DFT results

chalcopyrite silver gallium disulfide, [001] axis strained uniaxially by -0.75%
functional: r2SCAN
calculated minimum direct band gap: 1.582 eV
observed: unstrained AgGaS2 (I-42d): band gap 2.73 eV